Simulation summary

hexagonal Cu2In3Mg3Rh [P-62m, #189] by BLYP (remark: doubtful) => density of states N(E) averaged over approximately EF ± 0.2 eV 0.362 states/eV per atom
orthorhombic CoTa [Cmcm, #63], (010) slab, 4.1 Å film by DFT-PBEsol => density of states N(E) averaged over approximately EF ± 0.2 eV 1.441 states/eV per atom
tetragonal Ag4Ca5Zn [P4/mmm, #123], (101) slab, 14.3 Å film by DFT (r2SCAN) => density of states N(E) averaged over approximately EF ± 0.2 eV 0.656 states/eV per atom
monoclinic Bi3Sb2Te2 [C2/m, #12], (100) slab, 14.4 Å film by MVS => density of states N(E) averaged over approximately EF ± 0.2 eV 0.219 states/eV per atom
orthorhombic BNiTa [Cmcm, #63], (001) slab, 4.6 Å film by DFT (r2SCAN) (remark: doubtful) => density of states N(E) averaged over approximately EF ± 0.2 eV 0.790 states/eV per atom
monoclinic Se6Ti2V [C2/m, #12], two-dimensional structure, 2 layers by r2SCAN+D3(BJ) => density of states N(E) averaged over approximately EF ± 0.2 eV 0.364 states/eV per atom, electron spin polarization in an energy window around EF 68.77 %, largest atomic spin magnetic moment 1.459 Bohr magnetons
La3GeN [P4/mbm], (100) surface, 3.5 Å film by DFT (r2SCAN) => density of states N(E) averaged over approximately EF ± 0.2 eV 1.445 states/eV per atom
trigonal CoRu2 [P-3m1, #164], (0001) slab, 6.3 Å film by DFT (r2SCAN) => density of states N(E) averaged over approximately EF ± 0.2 eV 1.274 states/eV per atom, electron spin polarization in an energy window around EF 5.19 %, largest atomic spin magnetic moment 1.885 Bohr magnetons
hexagonal CoSn8 [P-62m, #189], (10-10) slab, 6.9 Å film by hybrid DFT (HSE06) (remark: doubtful) => density of states N(E) averaged over approximately EF ± 0.2 eV 0.394 states/eV per atom
tetragonal Cr4V5Zn [P4/mmm, #123], (101) slab, 5.7 Å film by DFT (r2SCAN) => density of states N(E) averaged over approximately EF ± 0.2 eV 1.119 states/eV per atom
monoclinic C4Hf2NbW [C2/m, #12] by hybrid DFT (HSE06) => density of states N(E) averaged over approximately EF ± 0.2 eV 0.267 states/eV per atom
tetragonal AuIn2Sc3 [P4/mmm, #123] by vdW-DF3-opt1 => density of states N(E) averaged over approximately EF ± 0.2 eV 0.836 states/eV per atom
rhombohedral O2SnV [R-3m, #166], (11-20) slab, 7.6 Å film by DFT-PBEsol (remark: doubtful: the cells may be in different spin or electronic states, so their differences needn't come from the stated change) => density of states N(E) averaged over approximately EF ± 0.2 eV 0.432 states/eV per atom, electron spin polarization in an energy window around EF 19.80 %, largest atomic spin magnetic moment 1.459 Bohr magnetons
Sc2SbSe [P-6m2], (11-20) surface, 3.9 Å film by DFT (r2SCAN) => density of states N(E) averaged over approximately EF ± 0.2 eV 0.610 states/eV per atom
orthorhombic trititanium aluminide (Ti3Al) [Pmmn, #59], (100) slab, 9.2 Å film by TM => density of states N(E) averaged over approximately EF ± 0.2 eV 1.256 states/eV per atom
ZrNiSi2 [Cmcm], (001) surface, 13.4 Å film by DFT-PBEsol => density of states N(E) averaged over approximately EF ± 0.2 eV 0.329 states/eV per atom
Ir2Rh3 [P21/m], (010) surface, 3.8 Å film by r2SCAN+SOC => density of states N(E) averaged over approximately EF ± 0.2 eV 1.859 states/eV per atom
monoclinic Co3Ge3PdSi [Cm, #8], (010) slab, 7.1 Å film by hybrid DFT (HSE06) => density of states N(E) averaged over approximately EF ± 0.2 eV 0.325 states/eV per atom
tetragonal Ga2In2Mg [P4/mbm, #127] by BEEF-vdW => density of states N(E) averaged over approximately EF ± 0.2 eV 0.507 states/eV per atom
monoclinic Au8InSn2 [C2/m, #12], (001) slab, 19.3 Å film by DFT (r2SCAN) (remark: doubtful: the cells may differ in a second way, such as a distortion that only some of them made, so their differences needn't come from the stated change) => density of states N(E) averaged over approximately EF ± 0.2 eV 0.358 states/eV per atom
orthorhombic BaCu2Ga5 [Immm, #71] by DFT (r2SCAN) => density of states N(E) averaged over approximately EF ± 0.2 eV 0.310 states/eV per atom
MgY2Ga2 [P4/mbm] by DFT-PBEsol => density of states N(E) averaged over approximately EF ± 0.2 eV 0.709 states/eV per atom
hexagonal CuIn3La3Pt2 [P-62m, #189] by DFT (r2SCAN) => density of states N(E) averaged over approximately EF ± 0.2 eV 0.566 states/eV per atom
Hf4SbAsP2 [P-6m2], (11-20) surface, 3.7 Å film by DFT (r2SCAN) => density of states N(E) averaged over approximately EF ± 0.2 eV 0.465 states/eV per atom
cubic CuLaNiY [F-43m, #216], (110) slab, 9.8 Å film by DFT (LDA) => density of states N(E) averaged over approximately EF ± 0.2 eV 0.908 states/eV per atom
ScPtAl [Pnma], (001) surface, 15.0 Å film by hybrid DFT (HSE06) => density of states N(E) averaged over approximately EF ± 0.2 eV 0.423 states/eV per atom
hexagonal CuPd3 [P6_3/mmc, #194] by r2SCAN+SOC => density of states N(E) averaged over approximately EF ± 0.2 eV 1.127 states/eV per atom
tetragonal CaGaGeRh2 [I4mm, #107], (100) slab, 4.2 Å film by DFT (r2SCAN) => density of states N(E) averaged over approximately EF ± 0.2 eV 0.666 states/eV per atom
dicopper tin trisulfide (Cu2SnS3), (010) slab, about 11 Å thick (on the ordered crystal's own axes), with Te for the outermost S by rev-vdW-DF2 => density of states N(E) averaged over approximately EF ± 0.2 eV 0.161 states/eV per atom
MnP-type NiSi [Pnma], (001) surface, 13.8 Å film by DFT-PBEsol => density of states N(E) averaged over approximately EF ± 0.2 eV 0.396 states/eV per atom
TaNb11, (001) film, about 15 Å thick, with Cr for the outermost Nb by hybrid DFT (HSE06) => density of states N(E) averaged over approximately EF ± 0.2 eV 0.852 states/eV per atom, electron spin polarization in an energy window around EF 7.75 %, largest atomic spin magnetic moment 3.464 Bohr magnetons
TiAuZn2, (110) film, about 9 Å thick by hybrid DFT (HSE06) => density of states N(E) averaged over approximately EF ± 0.2 eV 0.406 states/eV per atom